{"compound": "Si–N bond cleavage in Si(OH)2F-NHSiH3 (a silicon nitride cluster model) by OH⁻ with N(CH3)4⁺ in aqueous solution", "system": "3 further explicit waters, etchant at 1 mol/L, its parts already together, associative path", "method": "PBE0-D3(BJ)/SMD//B3LYP-D4", "remark": "this method missed its lab check", "G(reactant complex) − G(separated reactants) at 25 °C [kJ/mol]": -38.0, "ΔG(separated reactants → TS1) for Si-O formation with 2 H transfers at 25 °C [kJ/mol]": 27.1, "relative free energy ΔG of the adduct IM1 at 25 °C (separated reactants taken as zero) [kJ/mol]": -21.0, "free energy of the hydrogen-transfer transition state TS2 with respect to the isolated reactants at 25 °C [kJ/mol]": 10.8, "free energy of intermediate 2 (an adduct) with respect to the isolated reactants at 25 °C [kJ/mol]": 6.5, "Gibbs energy of the third reaction intermediate (adduct) minus the summed Gibbs energies of the individual reactants at 25 °C [kJ/mol]": -1.8}
{"compound": "W–N bond scission by H3PO4(aq) in the WO2(OH)-NHWO2OH cluster model of an oxidized W nitride surface", "system": "3 further explicit waters, etchant at 1 mol/L, a path on which the metal first binds the new group", "method": "PBE0-D3(BJ)/SMD//B3LYP-D4", "remark": "this method missed its lab check; includes the metal's uptake of water; the metal may hold too few waters; forms with a further bridge, which can be much lower, were left out", "G(reactant complex) − G(separated reactants) at 25 °C [kJ/mol]": -33.2, "G(TS1) − G(separated reactants) for W–O bond formation with H transfer at 25 °C [kJ/mol]": -3.0, "free energy of intermediate 1 (bond not yet cleaved, new ligand other than water bound to the metal) at 25 °C with respect to the separated reactants [kJ/mol]": -47.3, "G(TS2) − ΣG(isolated reactants) for the W–O bond-forming step at 25 °C [kJ/mol]": -30.0, "second-intermediate free energy referenced to the free reactants (bond not yet broken, entering group other than water bonded to the metal, 25 °C) [kJ/mol]": -44.7, "ΔG of the product complex vs. separated reactants (25 °C) [kJ/mol]": -100.3}
{"compound": "acid-promoted Al-O bond hydrolysis of Al(OH)2(H2O)-OSi(OH)3 by H3O⁺ in aqueous solution (cluster model of Al silicate)", "system": "3 further explicit waters, etchant at 1 mol/L, hydrolysis", "method": "r2SCAN-D4/SMD//B3LYP-D4", "remark": "this method missed its lab check; includes the metal's uptake of water; the metal may hold too few waters; forms with a further bridge, which can be much lower, were left out", "G(reactant complex) − G(separated reactants) at 25 °C [kJ/mol]": -24.8, "ΔG of the product complex vs. separated reactants (25 °C) [kJ/mol]": -3.0}
{"compound": "aqueous cleavage of the Ge-O bond of GeH(GeH3)2-OH (a cluster model of germanium) by water", "system": "3 further explicit waters, in pure water, associative path", "method": "LC-ωPBE-D3(BJ)/SMD//B3LYP-D4", "remark": "this method missed its lab check", "G(reactant complex) − G(separated reactants) at 25 °C [kJ/mol]": 10.8, "relative Gibbs energy of the intermediate adduct (25 °C, separated reactants taken as zero) [kJ/mol]": 100.9, "ΔG of the product complex vs. separated reactants (25 °C) [kJ/mol]": 9.4}
{"compound": "Ge–Ge bond-breaking reaction of N(CH3)4⁺/OH⁻ with GeH(GeH3)(OH)-GeH3, a cluster model for germanium, in water", "system": "3 further explicit waters, etchant at 1 mol/L, its parts already together, associative path", "method": "ωB97M-V/C-PCM//B3LYP-D4", "remark": "this method missed its lab check", "G(reactant complex) − G(separated reactants) at 25 °C [kJ/mol]": 4.5, "G(TS1) − G(separated reactants) for Ge–O bond formation with H transfer at 25 °C [kJ/mol]": 30.4, "relative free energy ΔG of the adduct IM1 at 25 °C (separated reactants taken as zero) [kJ/mol]": 25.9, "Gibbs free energy of the second intermediate (bond cleaved, new group on the central atom) relative to the separated reactants at 25 °C [kJ/mol]": 28.7, "relative Gibbs energy of the third transition state (hydrogen transfer, 25 °C, separated reactants = 0) [kJ/mol]": 51.1, "ΔG of the product complex vs. separated reactants (25 °C) [kJ/mol]": 3.1}
{"compound": "wet-etch step in which the Ge-O bond of the SiGe oxide model Ge(OH)3-OSiH3 is acid-hydrolyzed with aqueous H3O⁺", "system": "no further explicit waters, etchant at 1 mol/L, associative path", "method": "PBE0-D3(BJ)/SMD//B3LYP-D4", "remark": "this method missed its lab check; with so few waters the separated reactants lie too high, so the etchant seems too reactive", "G(reactant complex) − G(separated reactants) at 25 °C [kJ/mol]": -9.3, "G(TS1) − G(separated reactants) for Ge–O bond formation with H transfer at 25 °C [kJ/mol]": 53.4, "relative Gibbs energy of the intermediate adduct (25 °C, separated reactants taken as zero) [kJ/mol]": 14.5, "ΔG of the product complex vs. separated reactants (25 °C) [kJ/mol]": 11.6}
{"compound": "the aqueous cleavage of the Si-O bond of Si(OH)F2-OSiH3 (a cluster model of SiO2) by HF", "system": "no further explicit waters, etchant at 1 mol/L, associative path", "method": "PBE0-D3(BJ)/SMD//B3LYP-D4", "remark": "this method missed its lab check", "G(reactant complex) − G(separated reactants) at 25 °C [kJ/mol]": 6.8, "G(TS1) − G(separated reactants) for Si–F bond formation with H transfer at 25 °C [kJ/mol]": 96.0, "relative free energy ΔG of the adduct IM1 at 25 °C (separated reactants taken as zero) [kJ/mol]": 6.1, "free energy of the hydrogen-transfer transition state TS2 with respect to the isolated reactants at 25 °C [kJ/mol]": 89.9, "free energy of intermediate 2 (an adduct) with respect to the isolated reactants at 25 °C [kJ/mol]": 22.7, "ΔG of the product complex vs. separated reactants (25 °C) [kJ/mol]": -0.9}
{"compound": "aqueous acid attack by H3O⁺ on cluster-modeled AlN (AlCl2(H2O)-NH2) with hydrolytic Al-N bond rupture", "system": "3 further explicit waters, etchant at 1 mol/L, hydrolysis", "method": "DLPNO-CCSD(T)/CBS//B3LYP-D4 plus ωB97M-V/SMD solvation", "remark": "this method missed its lab check; includes the metal's uptake of water; the metal may hold too few waters", "G(reactant complex) − G(separated reactants) at 25 °C [kJ/mol]": -18.8, "ΔG_TS (relative to separated reactants, Al-N breaking, H transfer, T = 25 °C) [kJ/mol]": 41.5, "ΔG of the product complex vs. separated reactants (25 °C) [kJ/mol]": -14.1}
{"compound": "the aqueous cleavage of the Si-N bond of SiH(OH)2-NHSiH3 (a cluster model of silicon nitride) by F⁻ with NH4⁺", "system": "3 further explicit waters, etchant at 1 mol/L, its parts already together, associative path", "method": "r2SCAN-D4/SMD//B3LYP-D4", "remark": "this method missed its lab check", "G(reactant complex) − G(separated reactants) at 25 °C [kJ/mol]": 9.3, "Gibbs free energy of the first transition state (Si-F bond formation) relative to the separated reactants at 25 °C [kJ/mol]": 34.4, "relative free energy ΔG of the adduct IM1 at 25 °C (separated reactants taken as zero) [kJ/mol]": 24.4, "free energy of the hydrogen-transfer transition state TS2 with respect to the isolated reactants at 25 °C [kJ/mol]": 42.2, "free energy of intermediate 2 (an adduct) with respect to the isolated reactants at 25 °C [kJ/mol]": 11.4, "Gibbs free energy of TS3 (Si-N bond cleavage and H transfer) relative to the separated reactants at 25 °C [kJ/mol]": 7.6}
{"compound": "aqueous-phase reaction of OH⁻ with SiH2(SiH3)-SiH3 (Si cluster model) that breaks the Si-Si bond", "system": "no further explicit waters, etchant at 1 mol/L, associative path", "method": "ωB97M-V/SMD//B3LYP-D4", "remark": "this method missed its lab check; with so few waters the separated reactants lie too high, so the etchant seems too reactive", "G(reactant complex) − G(separated reactants) at 25 °C [kJ/mol]": 14.8, "Gibbs free energy of the first transition state (Si-O bond formation) relative to the separated reactants at 25 °C [kJ/mol]": 28.3, "relative free energy ΔG of the adduct IM1 at 25 °C (separated reactants taken as zero) [kJ/mol]": -21.3, "Gibbs free energy of the second intermediate (bond cleaved, new group on the central atom) relative to the separated reactants at 25 °C [kJ/mol]": -26.2, "relative Gibbs energy of the third transition state (hydrogen transfer, 25 °C, separated reactants = 0) [kJ/mol]": -14.3, "ΔG of the product complex vs. separated reactants (25 °C) [kJ/mol]": -93.1}
{"compound": "aqueous Si–N bond cleavage in Si(NHSiH3)2(NH2)-NHSiH3 (Si3N4 cluster model) by H2O with the assistance of NH3", "system": "3 further explicit waters, etchant at 1 mol/L, associative path", "method": "LC-ωPBE-D3(BJ)/SMD//B3LYP-D4", "remark": "this method missed its lab check", "G(reactant complex) − G(separated reactants) at 25 °C [kJ/mol]": 22.3, "G(TS1) − G(separated reactants) for Si–O bond formation with H transfer at 25 °C [kJ/mol]": 60.3, "relative free energy ΔG of the adduct IM1 at 25 °C (separated reactants taken as zero) [kJ/mol]": 63.6, "free energy of the hydrogen-transfer transition state TS2 with respect to the isolated reactants at 25 °C [kJ/mol]": 62.0, "free energy of intermediate 2 (an adduct) with respect to the isolated reactants at 25 °C [kJ/mol]": 8.0, "relative Gibbs energy of the third transition state (hydrogen transfer, 25 °C, separated reactants = 0) [kJ/mol]": 57.5}
{"compound": "H3PO4-aided aqueous reaction of water with the SiO2 model cluster Si(OH)3-OSi(OSiH3)3 that breaks the Si–O bond", "system": "3 further explicit waters, etchant at 1 mol/L, associative path", "method": "PBE0-D3(BJ)/SMD//B3LYP-D4", "remark": "this method missed its lab check", "G(reactant complex) − G(separated reactants) at 25 °C [kJ/mol]": 5.9, "Gibbs free energy of the first transition state (Si-O bond formation) relative to the separated reactants at 25 °C [kJ/mol]": 65.6, "relative Gibbs energy of the intermediate adduct (25 °C, separated reactants taken as zero) [kJ/mol]": 53.5, "ΔG(separated reactants → TS2) for Si–O bond cleavage with 2 transfers of H at 25 °C [kJ/mol]": 64.0, "ΔG of the product complex vs. separated reactants (25 °C) [kJ/mol]": 23.2}
{"compound": "the aqueous oxidation of the Si-Si bond of SiH2(SiH3)-SiH3 (a cluster model of silicon) by HO2⁻", "system": "1 further explicit water, etchant at 1 mol/L, multistep oxidation", "method": "r2SCAN-D4/SMD//B3LYP-D4", "remark": "this method missed its lab check; with so few waters the separated reactants lie too high, so the etchant seems too reactive", "G(reactant complex) − G(separated reactants) at 25 °C [kJ/mol]": 22.5, "Gibbs free energy of the first transition state (Si-O bond formation) relative to the separated reactants at 25 °C [kJ/mol]": 25.1, "Gibbs energy of the uncleaved intermediate referenced to infinitely separated reactants at 25 °C [kJ/mol]": 3.7, "free energy of the second transition state (formation of the Si-O bond with cleavage of the Si-Si and O-O bonds) with respect to the isolated reactants at 25 °C [kJ/mol]": 2.0, "ΔG of the product complex vs. separated reactants (25 °C) [kJ/mol]": -493.7}
{"compound": "Si-N cleavage reaction in silicon nitride wet etching by aqueous HF2⁻ (model cluster SiF3-N(SiH3)2)", "system": "1 further explicit water, etchant at 1 mol/L, associative path", "method": "LC-ωPBE-D3(BJ)/SMD//B3LYP-D4", "remark": "this method missed its lab check; with so few waters the separated reactants lie too high, so the etchant seems too reactive", "G(reactant complex) − G(separated reactants) at 25 °C [kJ/mol]": 41.3, "relative free energy ΔG of the adduct IM1 at 25 °C (separated reactants taken as zero) [kJ/mol]": -18.0, "ΔG‡ of TS2 measured from the separated reactants at 25 °C (Si–O formation with 2 H transfers) [kJ/mol]": 31.5, "free energy of intermediate 2 (an adduct) with respect to the isolated reactants at 25 °C [kJ/mol]": -27.3, "Gibbs free energy of TS3 (Si-N bond cleavage) relative to the separated reactants at 25 °C [kJ/mol]": -20.9, "ΔG of the product complex vs. separated reactants (25 °C) [kJ/mol]": -59.4}
{"compound": "H3PO4-mediated Mo–O bond scission in the MoO3 model cluster MoO2(OH)-OMoO2OH in water", "system": "2 further explicit waters, etchant at 1 mol/L, a path on which the metal first binds the new group", "method": "ωB97M-V/SMD//B3LYP-D4", "remark": "this method missed its lab check; includes the metal's uptake of water; the metal may hold too few waters; forms with a further bridge, which can be much lower, were left out", "G(reactant complex) − G(separated reactants) at 25 °C [kJ/mol]": 2.1, "G(TS1) − G(separated reactants) for Mo–O bond formation with H transfer at 25 °C [kJ/mol]": 23.1, "free energy of intermediate 1 (bond not yet cleaved, new ligand other than water bound to the metal) at 25 °C with respect to the separated reactants [kJ/mol]": -18.3, "free energy of the hydrogen-transfer transition state TS2 with respect to the isolated reactants at 25 °C [kJ/mol]": 9.6, "second-intermediate free energy referenced to the free reactants (bond not yet broken, entering group other than water bonded to the metal, 25 °C) [kJ/mol]": 4.0, "Gibbs free energy of TS3 (Mo-O bond cleavage) relative to the separated reactants at 25 °C [kJ/mol]": 16.2}
{"compound": "F⁻-induced W–O bond scission in the WO3 model cluster WO2(OH)-OWO2OH in water", "system": "no further explicit waters, etchant at 1 mol/L, a path on which the metal first binds the new group", "method": "ωB97M-V/SMD//B3LYP-D4", "remark": "this method missed its lab check; includes the metal's uptake of water; the metal may hold too few waters; with so few waters the separated reactants lie too high, so the etchant seems too reactive; forms with a further bridge, which can be much lower, were left out", "G(reactant complex) − G(separated reactants) at 25 °C [kJ/mol]": -85.8, "G(TS1) − G(separated reactants) for W–F bond formation with H transfer at 25 °C [kJ/mol]": -79.4, "relative Gibbs energy ΔG of the intermediate (bond uncleaved, incoming non-water group bound to the metal, 25 °C, separated reactants as zero) [kJ/mol]": -113.9, "Gibbs free energy of TS2 (W–O bond cleavage with H transfer) relative to the separated reactants at 25 °C [kJ/mol]": -83.0, "ΔG of the product complex vs. separated reactants (25 °C) [kJ/mol]": -88.6}
{"compound": "aqueous hydrolysis by water of the Hf-O bond in the hafnium silicate cluster model Hf(OSiH3)2(OH)-OSiH3", "system": "3 further explicit waters, in pure water, hydrolysis", "method": "ωB97M-V/SMD//B3LYP-D4", "remark": "this method missed its lab check; includes the metal's uptake of water; the metal may hold too few waters; forms with a further bridge, which can be much lower, were left out", "G(reactant complex) − G(separated reactants) at 25 °C [kJ/mol]": -44.5, "free energy change from the separate reactants to the Hf-O bond-breaking transition state at 25 °C [kJ/mol]": 15.6, "ΔG of the product complex vs. separated reactants (25 °C) [kJ/mol]": -19.1}
{"compound": "aqueous oxidation of the Si-P bond of Si(OH)3-PH2 (a cluster model of phosphorus-doped silicon) by HO2⁻", "system": "3 further explicit waters, etchant at 1 mol/L, multistep oxidation", "method": "ωB97M-V/C-PCM//B3LYP-D4", "remark": "this method missed its lab check", "G(reactant complex) − G(separated reactants) at 25 °C [kJ/mol]": -26.4, "Gibbs free energy of the first transition state (Si-O bond formation) relative to the separated reactants at 25 °C [kJ/mol]": 13.7, "relative free energy ΔG of the adduct IM1 at 25 °C (separated reactants taken as zero) [kJ/mol]": -6.5, "ΔG‡(TS2) with respect to the separated reactants for Si–P bond scission at 25 °C [kJ/mol]": 3.7, "Gibbs free energy of the second intermediate (bond cleaved, new group on the central atom) relative to the separated reactants at 25 °C [kJ/mol]": -31.0, "Gibbs free energy of TS3 relative to separated reactants, P-O bond formation with O-O cleavage, at 25 °C [kJ/mol]": 25.2}
{"compound": "H3PO4-mediated Si–O bond scission in the SiO2 model cluster Si(OH)3-OSiH3 in water", "system": "4 further explicit waters, etchant at 1 mol/L, associative path", "method": "LC-ωPBE-D3(BJ)/SMD//B3LYP-D4", "remark": "this method missed its lab check", "G(reactant complex) − G(separated reactants) at 25 °C [kJ/mol]": 22.6, "relative Gibbs energy of the intermediate adduct (25 °C, separated reactants taken as zero) [kJ/mol]": 49.9, "Gibbs free energy of TS2 (Si–O bond cleavage with H transfer) relative to the separated reactants at 25 °C [kJ/mol]": 64.7, "ΔG of the product complex vs. separated reactants (25 °C) [kJ/mol]": 25.4}
{"compound": "the aqueous oxidation of the Si-H bond of Si(OH)-H on an edge of a ten-atom cage cut from silicon and capped with H, as on a (100) face (a cluster model of silicon) by H2O2 with F⁻", "system": "3 further explicit waters, etchant at 1 mol/L, its parts already together, multistep oxidation", "method": "ωB97M-V/SMD//B3LYP-D4", "remark": "this method missed its lab check", "G(reactant complex) − G(separated reactants) at 25 °C [kJ/mol]": 10.0, "G(TS1) − G(separated reactants) for Si–O bond formation with H transfer at 25 °C [kJ/mol]": 51.3, "relative Gibbs energy of the intermediate adduct (25 °C, separated reactants taken as zero) [kJ/mol]": 45.4, "G(TS2) − G(separated reactants) for H–O bond making, Si–H and O–O bond breaking and H transfer at 25 °C [kJ/mol]": 93.3, "ΔG of the product complex vs. separated reactants (25 °C) [kJ/mol]": -436.6}
{"compound": "the aqueous cleavage of the Si-Ge bond of Si(OH)3-Ge(GeH3)3 (a cluster model of SiGe) by water", "system": "3 further explicit waters, in pure water, associative path", "method": "ωB97M-V/SMD//B3LYP-D4", "remark": "this method missed its lab check", "G(reactant complex) − G(separated reactants) at 25 °C [kJ/mol]": 0.7, "Gibbs free energy of the first transition state (Si-O bond formation) relative to the separated reactants at 25 °C [kJ/mol]": 51.1, "relative free energy ΔG of the adduct IM1 at 25 °C (separated reactants taken as zero) [kJ/mol]": 45.9, "ΔG‡(TS2) with respect to the separated reactants for Si–Ge bond scission at 25 °C [kJ/mol]": 59.9, "Gibbs free energy of the second intermediate (bond cleaved, new group on the central atom) relative to the separated reactants at 25 °C [kJ/mol]": 41.0, "relative Gibbs energy of the third transition state (hydrogen transfer, 25 °C, separated reactants = 0) [kJ/mol]": 61.0}
{"compound": "aqueous cleavage of the Si-O bond of Si(OSiH3)3-OH (a cluster model of SiO2) by OH⁻ with N(CH3)4⁺", "system": "3 further explicit waters, etchant at 1 mol/L, its parts already together, associative path", "method": "PBE0-D3(BJ)/SMD//B3LYP-D4", "remark": "this method missed its lab check", "G(reactant complex) − G(separated reactants) at 25 °C [kJ/mol]": -26.3, "G(TS1) − G(separated reactants) for Si–O bond formation with H transfer at 25 °C [kJ/mol]": 44.6, "relative Gibbs energy of the intermediate adduct (25 °C, separated reactants taken as zero) [kJ/mol]": -3.4, "Gibbs free energy of TS2 (Si–O bond cleavage with H transfer) relative to the separated reactants at 25 °C [kJ/mol]": 42.8, "ΔG of the product complex vs. separated reactants (25 °C) [kJ/mol]": -26.0}
{"compound": "the aqueous cleavage of the Sc-N bond of Sc(OH)F(H2O)-NHSc(OH)2(H2O) (a cluster model of ScN) by HF with H3O⁺", "system": "3 further explicit waters, etchant at 1 mol/L, its parts already together, a path on which the metal first binds the new group", "method": "ωB97M-V/C-PCM//B3LYP-D4", "remark": "this method missed its lab check; includes the metal's uptake of water; the metal may hold too few waters; forms with a further bridge, which can be much lower, were left out", "G(reactant complex) − G(separated reactants) at 25 °C [kJ/mol]": -207.4, "Gibbs free energy of the first transition state (Sc-F bond formation) relative to the separated reactants at 25 °C [kJ/mol]": -169.0, "relative Gibbs energy ΔG of the intermediate (bond uncleaved, incoming non-water group bound to the metal, 25 °C, separated reactants as zero) [kJ/mol]": -243.4, "Gibbs free energy of TS2 (Sc–N bond cleavage with H transfer) relative to the separated reactants at 25 °C [kJ/mol]": -177.5, "ΔG of the product complex vs. separated reactants (25 °C) [kJ/mol]": -296.2}
{"compound": "the aqueous cleavage of the Ge-O bond of Ge(OH)3-OGe(OH)3 (a cluster model of GeO2) by F⁻", "system": "1 further explicit water, etchant at 1 mol/L, associative path", "method": "PBE0-D3(BJ)/SMD//B3LYP-D4", "remark": "this method missed its lab check; with so few waters the separated reactants lie too high, so the etchant seems too reactive", "G(reactant complex) − G(separated reactants) at 25 °C [kJ/mol]": -38.1, "Gibbs free energy of the first transition state (Ge-F bond formation) relative to the separated reactants at 25 °C [kJ/mol]": -21.3, "relative Gibbs energy of the intermediate adduct (25 °C, separated reactants taken as zero) [kJ/mol]": -41.1, "ΔG‡(TS2) with respect to the separated reactants for Ge–O bond scission at 25 °C [kJ/mol]": 13.1, "ΔG of the product complex vs. separated reactants (25 °C) [kJ/mol]": -34.3}
{"compound": "Si–Ge oxidation by H2O2(aq) in SiGe modeled as the SiH2(GeH3)-GeH3 cluster", "system": "2 further explicit waters, etchant at 1 mol/L, multistep oxidation", "method": "PBE0-D3(BJ)/SMD//B3LYP-D4", "remark": "this method missed its lab check", "G(reactant complex) − G(separated reactants) at 25 °C [kJ/mol]": 25.3, "ΔG(separated reactants → TS1) for Si-O formation with 2 H transfers at 25 °C [kJ/mol]": 111.7, "relative Gibbs energy of the intermediate adduct (25 °C, separated reactants taken as zero) [kJ/mol]": 113.0, "Gibbs energy at 25 °C of the 2nd TS (forming bond Ge–O, breaking bonds Si–Ge and O–O, one hydrogen transfer) minus that of the separated reactants [kJ/mol]": 116.3, "ΔG of the product complex vs. separated reactants (25 °C) [kJ/mol]": -381.1}
{"compound": "Si–Ge bond cleavage in SiH(GeH3)2-GeH3 (a cluster model of SiGe) by aqueous F⁻ in the presence of NH4⁺", "system": "3 further explicit waters, etchant at 1 mol/L, its parts already together, associative path", "method": "LC-ωPBE-D3(BJ)/SMD//B3LYP-D4", "remark": "this method missed its lab check", "G(reactant complex) − G(separated reactants) at 25 °C [kJ/mol]": 28.8, "relative free energy ΔG of the adduct IM1 at 25 °C (separated reactants taken as zero) [kJ/mol]": 68.5, "Gibbs free energy of the second intermediate (bond cleaved, new group on the central atom) relative to the separated reactants at 25 °C [kJ/mol]": 105.3, "G(TS3) − ΣG(isolated reactants) for Si–O bond making with H transfer at 25 °C [kJ/mol]": 109.6, "ΔG of the product complex vs. separated reactants (25 °C) [kJ/mol]": 7.5}
{"compound": "the aqueous cleavage of the Si-H bond of Si(SiH3)3-H (a cluster model of silicon) by F⁻", "system": "6 further explicit waters, etchant at 1 mol/L, associative path", "method": "r2SCAN-D4/SMD//B3LYP-D4", "remark": "this method missed its lab check", "G(reactant complex) − G(separated reactants) at 25 °C [kJ/mol]": 26.6, "Gibbs free energy of the first transition state (Si-F bond formation) relative to the separated reactants at 25 °C [kJ/mol]": 62.2, "relative Gibbs energy of the intermediate adduct (25 °C, separated reactants taken as zero) [kJ/mol]": 59.2, "Gibbs free energy of TS2 (Si–H bond cleavage with H transfer) relative to the separated reactants at 25 °C [kJ/mol]": 105.1, "ΔG of the product complex vs. separated reactants (25 °C) [kJ/mol]": 6.3}
{"compound": "the aqueous cleavage of the Ti-O bond of Ti(OH)F2-OTi(OH)3 (a cluster model of TiO2) by H2O2 (keeping its O-O bond)", "system": "3 further explicit waters, etchant at 1 mol/L, a path on which the metal first binds the new group", "method": "PBE0-D3(BJ)/SMD//B3LYP-D4", "remark": "this method missed its lab check; includes the metal's uptake of water; the metal may hold too few waters; forms with a further bridge, which can be much lower, were left out", "G(reactant complex) − G(separated reactants) at 25 °C [kJ/mol]": -8.7, "Gibbs free energy of the first transition state (Ti-O bond formation) relative to the separated reactants at 25 °C [kJ/mol]": 12.8, "free energy of intermediate 1 (bond not yet cleaved, new ligand other than water bound to the metal) at 25 °C with respect to the separated reactants [kJ/mol]": 2.3, "free energy of the hydrogen-transfer transition state TS2 with respect to the isolated reactants at 25 °C [kJ/mol]": -2.1, "second-intermediate free energy referenced to the free reactants (bond not yet broken, entering group other than water bonded to the metal, 25 °C) [kJ/mol]": -19.7, "ΔG(TS3, 2 H transfers) vs. separated reactants at 25 °C [kJ/mol]": -19.0}
{"compound": "the aqueous cleavage of the Ge-Ge bond of GeH3-GeH3 (a cluster model of germanium) by OH⁻ with N(CH3)4⁺", "system": "3 further explicit waters, etchant at 1 mol/L, its parts already together, direct path with no adduct", "method": "PBE0-D3(BJ)/SMD//B3LYP-D4", "remark": "this method missed its lab check", "G(reactant complex) − G(separated reactants) at 25 °C [kJ/mol]": 21.5, "G_rel of TS1 (Ge-O formation, Ge-Ge scission, H transfer, T = 25 °C, isolated reactants as zero) [kJ/mol]": 89.2, "Gibbs energy with respect to the infinitely separated reactants of the intermediate with the bond cleaved and a new group attached to the centre at 25 °C [kJ/mol]": 74.3, "ΔG of the product complex vs. separated reactants (25 °C) [kJ/mol]": 34.8}
{"compound": "the aqueous oxidation of the Si-Si bond of Si(SiH3)(OH)2-SiH3 (a cluster model of silicon) by Br2", "system": "3 further explicit waters, etchant at 1 mol/L, one-step oxidation", "method": "ωB97M-V/C-PCM//B3LYP-D4", "remark": "this method missed its lab check", "G(reactant complex) − G(separated reactants) at 25 °C [kJ/mol]": 20.6, "ΔG‡ relative to separated reactants for 2 Si-Br bonds forming, Si-Si bond breaking and Br-Br bond breaking, 25 °C [kJ/mol]": 69.9, "ΔG of the product complex vs. separated reactants (25 °C) [kJ/mol]": -331.7}
{"compound": "aqueous-phase Si–N bond cleavage by H2O in the silicon nitride model cluster SiF3-NHSiH3", "system": "4 further explicit waters, in pure water, associative path", "method": "LC-ωPBE-D3(BJ)/SMD//B3LYP-D4", "remark": "this method missed its lab check", "G(reactant complex) − G(separated reactants) at 25 °C [kJ/mol]": 25.3, "relative free energy ΔG of the adduct IM1 at 25 °C (separated reactants taken as zero) [kJ/mol]": 7.4, "free energy of intermediate 2 (an adduct) with respect to the isolated reactants at 25 °C [kJ/mol]": 6.2, "relative Gibbs energy of the third transition state (hydrogen transfer, 25 °C, separated reactants = 0) [kJ/mol]": 6.3, "Gibbs energy of the third reaction intermediate (adduct) minus the summed Gibbs energies of the individual reactants at 25 °C [kJ/mol]": -11.7, "ΔG of the product complex vs. separated reactants (25 °C) [kJ/mol]": -43.4}
{"compound": "aqueous cleavage of the Si-O bond of Si(OH)2-O in the ring Si(OH)2O(SiH2O)3 (a cluster model of SiO2) by HF with HCl", "system": "3 further explicit waters, etchant at 1 mol/L, its parts already together, associative path", "method": "PBE0-D3(BJ)/SMD//B3LYP-D4", "remark": "this method missed its lab check", "G(reactant complex) − G(separated reactants) at 25 °C [kJ/mol]": 16.6, "ΔG(separated reactants → TS1) for Si-F formation with 3 H transfers at 25 °C [kJ/mol]": 59.8, "relative free energy ΔG of the adduct IM1 at 25 °C (separated reactants taken as zero) [kJ/mol]": 24.6, "free energy of the hydrogen-transfer transition state TS2 with respect to the isolated reactants at 25 °C [kJ/mol]": 60.0, "free energy of intermediate 2 (an adduct) with respect to the isolated reactants at 25 °C [kJ/mol]": 49.6, "Gibbs energy of the third reaction intermediate (adduct) minus the summed Gibbs energies of the individual reactants at 25 °C [kJ/mol]": 47.4}